Simulation summary

Task: estimate the r2SCAN result for Y₂HfB₆ (No. 166) (remark: doubtful: it includes the strain energy of another functional's geometry).
Answer: enthalpy of mixing ΔH_mix from the P6/mmm end members YB₂ and HfB₂ 38.47 meV atom⁻¹